Formula & Space group & Theory & Remark & Highest optical phonon frequency at Γ [cm-1] \\
\hline
ordered PbGe$_{0.5}$Si$_{3.5}$ & R3m, rhombohedral & r2SCAN & without LO-TO splitting & 476 \\